First-principles data

Task: estimate the r2SCAN on HSE06 geometries result for Cl on C's site next to Ga on Si's site in 4H-SiC [P63mc] (4H polytype, charge -1, spin 1/2, on the hexagonal site of C and the hexagonal site of Si, about C1 symmetry, nucleus: Ga with 3 C at 1.93 to 1.94 Å and 1 Cl at 2.32 Å, part of the defect, 3.83 Å from the atom with the most spin) (remark: the isotropic part lacks core polarization; in a test radical the isotropic part was over 25% off the all-electron value).
Answer: gallium-69 contact hyperfine constant -0.35 MHz and ⁶⁹Ga anisotropic hyperfine parameter b (A∥ = a + 2b) 0.07 MHz

Task: estimate the r2SCAN on HSE06 geometries result for the iron-indium pair (Fe_Ga–In_Ga) in wurtzite GaN (charge 0, spin 5/2, about Cs symmetry, nucleus: Ga with 4 N at 1.93 to 1.96 Å, 3.22 Å from the atom with the most spin, mean of 2 alike) (remark: the isotropic part lacks core polarization; in a test radical the isotropic part was over 25% off the all-electron value).
Answer: gallium-69 contact hyperfine constant 6.49 MHz and ⁶⁹Ga anisotropic hyperfine parameter b (A∥ = a + 2b) 1.26 MHz

Task: estimate the DD-PBE0 on HSE06 geometries result for the tungsten-zinc pair (W_In–Zn_Ga) in ZnGaInO4 [P2/m, No. 10] (Ga and Zn ordered in rows, charge +1, spin 1/2, on the In site with 6 O at a mean 2.19 Å, about C1 symmetry, nucleus: Ga with 5 O at 1.84 to 2.12 Å, 3.63 Å from the atom with the most spin) (remark: the isotropic part lacks core polarization).
Answer: gallium-69 contact hyperfine constant 31.9 MHz and ⁶⁹Ga anisotropic hyperfine parameter b (A∥ = a + 2b) 1.66 MHz

Task: estimate the HSE result for the fluorine-gallium pair (F_O–Ga_Hf) in ZrHfO4 [Pc, No. 7] (polar orthorhombic phase, Hf and Zr in alternate (001) planes, charge +1, spin 1/2, on the O site with 2 Hf and 1 Zr at a mean 2.11 Å, about C1 symmetry, nucleus: Ga with 5 O at 1.89 to 2.05 Å, part of the defect, 2.02 Å from the atom with the most spin) (remark: a lower, rearranged state exists; the isotropic part lacks core polarization).
Answer: gallium-69 contact hyperfine constant -74.7 MHz and ⁶⁹Ga anisotropic hyperfine parameter b (A∥ = a + 2b) -1.07 MHz

Q: What does r2SCAN on HSE06 geometries give for Si on As's site next to a vacancy of Ga in zinc-blende GaAs [F-43m] (charge -1, spin 1/2, about Cs symmetry, nucleus: Ga with 4 As at 2.45 to 2.47 Å, 2.46 Å from the atom with the most spin, mean of 2 alike) (remark: this charge is never the stable one; the isotropic part lacks core polarization; in a test radical the isotropic part was over 25% off the all-electron value)?
A: The gallium-69 contact hyperfine constant is -31.1 MHz and the ⁶⁹Ga anisotropic hyperfine parameter b (A∥ = a + 2b) is 5.28 MHz.

Q: What does PBEsol on HSE06 geometries give for Ca on Ga's site next to interstitial H in beta-Ga2O3 [C2/m] (charge +1, spin 1/2, on the Ga site with 6 O at a mean 2.00 Å, about C1 symmetry, nucleus: Ga with 6 O at 1.94 to 2.07 Å, 2.07 Å from the atom with the most spin) (remark: the isotropic part lacks core polarization)?
A: The gallium-69 contact hyperfine constant is -37.3 MHz and the ⁶⁹Ga anisotropic hyperfine parameter b (A∥ = a + 2b) is -0.32 MHz.

Q: What does r2SCAN on HSE06 geometries give for the carbon-gallium pair (C_O–Ga_Al) in sapphire (Al2O3) (charge -1, spin 1/2, about C1 symmetry, nucleus: Ga with 1 C at 1.86 Å and 5 O at 1.92 to 2.20 Å, part of the defect, 1.86 Å from the atom with the most spin) (remark: the isotropic part lacks core polarization; in a test radical the isotropic part was over 25% off the all-electron value)?
A: The gallium-69 contact hyperfine constant is -116 MHz and the ⁶⁹Ga anisotropic hyperfine parameter b (A∥ = a + 2b) is 9.54 MHz.

Q: What does PBEsol on HSE06 geometries give for substitutional mercury on the gallium site in zinc-blende GaP (charge 0, spin 1/2, about Cs symmetry, nucleus: Ga with 4 P at 2.34 to 2.37 Å, 2.34 Å from the atom with the most spin, mean of 2 alike) (remark: probably depends on the cell's size; sensitive to the k-mesh; the isotropic part lacks core polarization)?
A: The gallium-69 contact hyperfine constant is -16.0 MHz and the ⁶⁹Ga anisotropic hyperfine parameter b (A∥ = a + 2b) is 1.81 MHz.

Task: estimate the DD-PBE0 on HSE06 geometries result for the gallium-lithium pair (Ga_Si–Li_i) in α-quartz SiO2 (charge -1, spin 1/2, about C1 symmetry, nucleus: Ga with 4 O at 1.85 to 2.11 Å, part of the defect and with the most spin) (remark: this charge is never the stable one; the isotropic part lacks core polarization).
Answer: gallium-69 contact hyperfine constant 4282 MHz and ⁶⁹Ga anisotropic hyperfine parameter b (A∥ = a + 2b) 63.3 MHz

Q: What does HSE give for the gallium-gallium pair (Ga_Ti–Ga_Ti) in rutile TiO2 [P42/mnm, No. 136] (charge -1, spin 1/2, about C2 symmetry, nucleus: Ga with 6 O at 1.93 to 2.04 Å, part of the defect, 2.04 Å from the atom with the most spin, mean of 2 alike) (remark: this charge is never the stable one; the isotropic part lacks core polarization)?
A: The gallium-69 contact hyperfine constant is -53.7 MHz and the ⁶⁹Ga anisotropic hyperfine parameter b (A∥ = a + 2b) is -0.75 MHz.

Q: What does r2SCAN on HSE06 geometries give for Al on Sn's site next to Ga on Sn's site in rutile SnO2 [P42/mnm] (charge -1, spin 1/2, about Cs symmetry, nucleus: Ga with 6 O at 1.95 to 2.23 Å, part of the defect, 2.23 Å from the atom with the most spin) (remark: the isotropic part lacks core polarization; in a test radical the isotropic part was over 25% off the all-electron value)?
A: The gallium-69 contact hyperfine constant is -30.9 MHz and the ⁶⁹Ga anisotropic hyperfine parameter b (A∥ = a + 2b) is -0.80 MHz.

Task: estimate the r2SCAN on HSE06 geometries result for the gallium-vacancy pair (Ga_Al–Va_N) in wurtzite AlN (charge 0, spin 1/2, about C1 symmetry, nucleus: Ga with 3 N at 1.97 to 2.00 Å, part of the defect and with the most spin) (remark: the isotropic part lacks core polarization; in a test radical the isotropic part was over 25% off the all-electron value).
Answer: gallium-69 contact hyperfine constant 2045 MHz and ⁶⁹Ga anisotropic hyperfine parameter b (A∥ = a + 2b) 56.6 MHz